Calculated properties

We ran LDA + Kubo-Greenwood on PBEsol geometries on randomly distributed substitutional Sn on Al sites in copper dialuminide (#140) (c = 11.9/100 per lattice site, or 18% relative to Al sites only, static ions, directional average) and found that its residual resistivity is 5.7 μΩ cm and its residual resistivity per defect concentration is 0.48 μΩ cm per % of sites.
When randomly placed Ta atoms on Sc sites in Al3Sc (Pm-3m) (5.8 per 100 lattice sites, or 23% of the Sc sites, atoms at rest, averaged over directions) is calculated with r2SCAN + Kubo-Greenwood on PBEsol geometries, the residual resistivity is 26.7 μΩ cm and the residual resistivity per defect concentration is 4.6 μΩ cm per % of sites.
When randomly distributed substitutional Ru on Al sites in Ru2Al3 (#139) (6.0 defects per 100 total sites or 10% of Al sites, initial moments parallel, no phonons, isotropic average, spin-up and spin-down conductivities summed) is calculated with LDA + Kubo-Greenwood on PBEsol geometries (remark: over 15% unsure, as the sampled cells differ; spin mixing could raise it), the residual resistivity is 180 μΩ cm and the residual resistivity per defect concentration is 30 μΩ cm per % of sites.
When randomly distributed substitutional Ru on Ni sites in nickel monoaluminide (#221) (c = 2.8/100 per lattice site, or 6% relative to Ni sites only, static ions, directional average) is calculated with LDA + Kubo-Greenwood on PBEsol geometries, the residual resistivity is 14.8 μΩ cm and the residual resistivity per defect concentration is 5.2 μΩ cm per % of sites.
We ran PBEsol + Kubo-Greenwood on randomly distributed substitutional W on Ni sites in nickel monosilicide (#62) (c = 3.1/100 per lattice site, or 6% relative to Ni sites only, static ions, directional average) and found that its residual resistivity is 76.7 μΩ cm and its residual resistivity per defect concentration is 25 μΩ cm per % of sites.
When atomic site-swapping disorder in Ni2Al3 (#164) (chemical long-range order 0.50 on a scale from 0 for random to 1 for ordered, stationary atoms, mean over directions) is calculated with r2SCAN + Kubo-Greenwood on PBEsol geometries (remark: not checked against measurements; the lattice partly rebuilt itself on relaxing; not fully relaxed), the residual resistivity is 88.1 μΩ cm.
We ran PBEsol + Kubo-Greenwood on Mo45Si30N25 with an amorphous structure (static configuration from a melt quench) (remark: the same calculation in r2SCAN missed its lab check on glasses; quenched so fast that a real film may be bonded otherwise; a learned potential made the glass) and found that its residual resistivity is 230 μΩ cm.
When randomly placed F atoms on Ir sites in IrAl (Pm-3m) (11.8 per 100 lattice sites, or 24% of the Ir sites, atoms at rest, averaged over directions) is calculated with PBEsol + Kubo-Greenwood (remark: spin-orbit coupling, which is left out, would probably raise it; the lattice partly rebuilt itself on relaxing; not fully relaxed), the residual resistivity is 178 μΩ cm and the residual resistivity per defect concentration is 15 μΩ cm per % of sites.
When randomly distributed substitutional W on Rh sites in elemental rhodium (#225) (N_defects/N_sites = 5.8/100, static ions, directional average) is calculated with r2SCAN + Kubo-Greenwood on PBEsol geometries, the residual resistivity is 13.9 μΩ cm and the residual resistivity per defect concentration is 2.4 μΩ cm per % of sites.
We ran r2SCAN + Kubo-Greenwood on PBEsol geometries on randomly distributed substitutional Mo on W sites in wolfram (#229) (N_defects/N_sites = 6.0/100, static ions, directional average) (remark: the extrapolation to zero broadening is over 20% unsure; may be somewhat high, as the method gives the perfect crystal a resistivity too; spin-orbit coupling, which is left out, would probably raise it) and found that its residual resistivity is 0.44 μΩ cm and its residual resistivity per defect concentration is 0.073 μΩ cm per % of sites.
We ran LDA + Kubo-Greenwood on PBEsol geometries on randomly distributed substitutional Ga on Si sites in titanium disilicide (#70) (c = 11.9/100 per lattice site, or 18% relative to Si sites only, static ions, directional average) and found that its residual resistivity is 23.5 μΩ cm and its residual resistivity per defect concentration is 2.0 μΩ cm per % of sites.
When randomly distributed substitutional Co on Ru sites in elemental ruthenium (#194) (12.0 per 100 host sites, ferromagnetic initial configuration, static lattice, directionally averaged, two-current model) is calculated with PBEsol + Kubo-Greenwood (remark: spin mixing could raise it; functionals differ widely on it), the residual resistivity is 10.5 μΩ cm and the residual resistivity per defect concentration is 0.88 μΩ cm per % of sites.
We ran PBEsol + Kubo-Greenwood on amorphous Ti30Al45N25 (melt-quenched, atoms at rest) (remark: the same calculation in r2SCAN missed its lab check on glasses; its elements have begun to separate, so it may depend on the cell's size; a learned potential made the glass) and found that its residual resistivity is 189 μΩ cm.
We ran PBEsol + Kubo-Greenwood on amorphous Ti36Al54O10 (melt-quenched, atoms at rest) (remark: the same calculation in r2SCAN missed its lab check on glasses; a learned potential made the glass) and found that its residual resistivity is 193 μΩ cm.
When randomly placed Cl atoms on Cu sites in Cu (Fm-3m) (12.0 per 100 lattice sites, atoms at rest, averaged over directions) is calculated with LDA + Kubo-Greenwood on PBEsol geometries (remark: the lattice partly rebuilt itself on relaxing; a cell changed shape, which a film might not allow), the residual resistivity is 106 μΩ cm and the residual resistivity per defect concentration is 8.8 μΩ cm per % of sites.
When V3Si with an amorphous structure (melt-quench structure, FM start, frozen ions, spin-up and spin-down conductivities added) is calculated with r2SCAN + Kubo-Greenwood on PBEsol geometries (remark: the same calculation in PBEsol missed its lab check on glasses; spin mixing could raise it; this functional tends to overestimate metals' moments; a learned potential made the glass), the residual resistivity is 167 μΩ cm.
When Ru36Si24O40 with an amorphous structure (static configuration from a melt quench) is calculated with r2SCAN + Kubo-Greenwood on PBEsol geometries (remark: this method missed its lab check on glasses; the true value may be far higher, owing to localization; glasses richer in Si come out far too low; its elements have begun to separate, so it may depend on the cell's size; a learned potential made the glass), the residual resistivity is 502 μΩ cm.
We ran r2SCAN + Kubo-Greenwood on PBEsol geometries on randomly distributed substitutional Ru on Al sites in ruthenium monoaluminide (#221) (11.8 defects per 100 total sites or 24% of Al sites, initial moments parallel, no phonons, isotropic average, spin-up and spin-down conductivities summed) (remark: spin mixing could raise it; this functional tends to overestimate metals' moments) and found that its residual resistivity is 140 μΩ cm and its residual resistivity per defect concentration is 12 μΩ cm per % of sites.
When random vacancies on the Co sublattice of dicobalt silicide (#62) (6.2 defects per 100 total sites or 9% of Co sites, initial moments parallel, no phonons, isotropic average, spin-up and spin-down conductivities summed) is calculated with r2SCAN + Kubo-Greenwood on PBEsol geometries (remark: may be somewhat high, as the method gives the perfect crystal a resistivity too; spin mixing could raise it; unreliable and perhaps mostly an artifact, as the method gives even the perfect crystal a sizable resistivity; the host has few or slow carriers, so it may be off severalfold; any ferromagnetism of this host is weak, and may not be real; this functional tends to overestimate metals' moments), the residual resistivity is 114 μΩ cm and the residual resistivity per defect concentration is 18 μΩ cm per % of sites.
When randomly distributed substitutional F on Si sites in nickel disilicide (#225) (c = 5.8/100 per lattice site, or 9% relative to Si sites only, static ions, directional average) is calculated with LDA + Kubo-Greenwood on PBEsol geometries (remark: many defects may have changed form on relaxing; not fully relaxed), the residual resistivity is 130 μΩ cm and the residual resistivity per defect concentration is 22 μΩ cm per % of sites.
When Ir48Ta12N40 with an amorphous structure (static configuration from a melt quench) is calculated with PBEsol + Kubo-Greenwood (remark: the same calculation in r2SCAN missed its lab check on glasses; some light atoms bonded to each other; its elements have begun to separate, so it may depend on the cell's size; not fully relaxed; a learned potential made the glass), the residual resistivity is 221 μΩ cm.
We ran PBEsol + Kubo-Greenwood on Ti60Al15N25 with an amorphous structure (static configuration from a melt quench) (remark: the same calculation in r2SCAN missed its lab check on glasses; a learned potential made the glass) and found that its residual resistivity is 208 μΩ cm.
We ran PBEsol + Kubo-Greenwood on Mo45Si30O25 with an amorphous structure (static configuration from a melt quench) (remark: the same calculation in r2SCAN missed its lab check on glasses; its elements have begun to separate, so it may depend on the cell's size; a learned potential made the glass) and found that its residual resistivity is 278 μΩ cm.
We ran PBEsol + Kubo-Greenwood on Ta54Ti36N10 with an amorphous structure (static configuration from a melt quench) (remark: the same calculation in r2SCAN missed its lab check on glasses; a learned potential made the glass) and found that its residual resistivity is 139 μΩ cm.